{"formula": "SrV2O6", "sg": "C2/m", "xc": "DFT (r2SCAN)", "electronic permittivity by r2SCAN": 3.57}
{"formula": "Li2HgO2", "sg": "I4/mmm, #139", "xc": "r²SCAN+D4", "density [g/cm³]": 5.93, "energy above competing phases [meV/atom]": -119}
{"formula": "SrLa2Sc2O7", "sg": "I4/mmm, #139", "xc": "hybrid DFT (HSE06)", "computed band gap [eV]": 4.95}
{"formula": "MnNbO4", "sg": "I4_1md, #109", "case": "transition: Curie", "xc": "r²SCAN+rVV10 fit to orders, mean field", "mean-field Curie temperature by the fit to orders [K]": 160}
{"formula": "PtBr2F2", "sg": "Cmmm", "xc": "hybrid DFT (HSE06)", "computed band gap [eV]": 1.46}
{"formula": "Ac2O2(CN2)", "sg": "P-3m1, #164", "xc": "r²SCAN, of the electrons alone", "birefringence": 0.265, "refractive index": 1.926}
{"formula": "ZrSeS", "sg": "F-43m, #216", "xc": "DFT (r2SCAN)", "formation energy [eV/atom]": -1.67}
{"formula": "BaPd2BiSb", "sg": "P4/nmm", "xc": "DFT (r2SCAN)", "magnetic moment [μB/atom]": 0.00}
{"formula": "KBa2Au3", "sg": "P-3m1, #164", "xc": "DFT (r2SCAN)", "volume [Å³/atom]": 31.2}
{"formula": "RbAuTe", "sg": "Pmma", "case": "temperature: 600, doping: 20", "xc": "DFT (r2SCAN)", "conductivity mass with 10²⁰ electrons per cm³ at 600 K [mₑ]": 0.40, "complexity factor with 10²⁰ electrons per cm³ at 600 K": 1.4, "peak power factor with electrons at 600 K for 10 fs along the best axis [μW/(cm K²)]": 21.9, "conductivity mass with 10²⁰ holes per cm³ at 600 K [mₑ]": 0.57, "complexity factor with 10²⁰ holes per cm³ at 600 K": 3.7, "peak power factor with holes at 600 K for 10 fs along the best axis [μW/(cm K²)]": 70.8}
{"formula": "SrGeP2S6", "sg": "P21", "xc": "hybrid DFT (HSE06)", "computed least direct gap [eV]": 3.19}
{"formula": "LiH2PO4", "sg": "Pna2_1, #33", "xc": "DFT (r2SCAN)", "electronic permittivity": 2.24, "lowest optical vibration at Γ [cm⁻¹]": 78, "highest vibration at Γ, with the longitudinal shift [cm⁻¹]": 3287}
{"formula": "Ti3MoC4", "sg": "Pmmm, #47", "xc": "DFT (PBE)", "formation energy [eV/atom]": -0.65}
{"formula": "Li2SnSe3", "sg": "Cc, #9", "xc": "r²SCAN+rVV10", "magnetic moment [μB/atom]": 0.00}
{"formula": "Ag4SeS", "sg": "Amm2, #38", "xc": "a calculation of effective masses (r²SCAN on HSE06's structure, without spin-orbit coupling)", "mean hole mass [mₑ]": 0.55, "density-of-states mass of the electrons [mₑ]": 0.59, "electron mass in the lightest direction [mₑ]": 0.32, "electron mass in the heaviest direction [mₑ]": 0.60, "electrons' distance to the next band at their edge [eV]": 0.61, "density-of-states mass of the holes [mₑ]": 0.74}
{"formula": "Ba3In2N4", "sg": "Pnna, #52", "xc": "r²SCAN, of the electrons alone, at long wavelengths", "refractive index": 2.591, "birefringence": 0.149}
{"formula": "HfCu2P2", "sg": "P-3m1", "xc": "DFT (r2SCAN)", "volume [Å³/atom]": 15.2}
{"formula": "LiIr2Ga", "sg": "Fm-3m, #225", "xc": "DFT (r2SCAN)", "formation energy [eV/atom]": -0.35}
{"formula": "Na2Sr2Ti4VSi2O16(PO4)", "sg": "Pc, #7", "xc": "DFT (r2SCAN)", "remark": "without LO-TO splitting", "highest zone-center phonon [cm-1]": 1088}
{"formula": "Cs2Ag3Br7", "sg": "Pm", "xc": "r²SCAN+rVV10", "formation energy [eV/atom]": -0.88}
{"formula": "KSb5S8", "sg": "Pc", "measured": "optical gap = 1.82 eV (crystalline)", "xc": "hybrid DFT (HSE06)", "computed least direct gap [eV]": 2.22}
{"formula": "YTiGe", "sg": "P4/nmm, #129", "xc": "a learned potential, Reuss's bound at 300 K, on a structure that the potential relaxed and DFT didn't", "Reuss bulk modulus at 300 K by a learned potential [GPa]": 93.2}
{"formula": "MgHfOs2", "sg": "Fm-3m, #225", "xc": "DFT (r2SCAN)", "volume [Å³/atom]": 16.0}
{"formula": "Pd5Tl2Se2", "sg": "P4/mmm, #123", "xc": "r²SCAN+rVV10", "formation energy [eV/atom]": -0.35}
{"formula": "Ta3O7F", "sg": "Amm2, #38", "xc": "r²SCAN+rVV10", "formation energy [eV/atom]": -3.10}
{"formula": "SrBe3O4", "sg": "P-62c, #190", "xc": "DFT (r2SCAN)", "electron effective mass [m_e]": 0.52}
{"formula": "Sn2TeCl2", "sg": "R-3m", "xc": "r²SCAN+rVV10", "mean mass of the heavier carrier [mₑ]": 0.85}
{"formula": "Tl4UO5", "sg": "I4/m, #87", "xc": "DFT (r2SCAN)", "density [g/cm³]": 9.59, "cohesive energy [eV/atom]": 4.62}
{"formula": "YScV2O8", "sg": "I-4m2, #119", "xc": "DFT (r2SCAN)", "remark": "without LO-TO splitting", "highest zone-center phonon [cm-1]": 941}
{"formula": "cubic perovskite CsSrF3", "xc": "DFT (r2SCAN)", "electronic permittivity": 2.16, "lowest optical vibration at Γ [cm⁻¹]": 42, "highest vibration at Γ, with the longitudinal shift [cm⁻¹]": 417}
{"formula": "Hf3Ni3Ga", "sg": "Cmcm, #63", "xc": "r²SCAN+rVV10", "magnetic moment [μB/atom]": 0.00}
{"formula": "LuOI", "sg": "P4/nmm", "xc": "r²SCAN+rVV10", "barrier to sliding [meV/Å²]": 4.85, "barrier to sliding, at the harder gap if there are two [meV/Å²]": 4.85}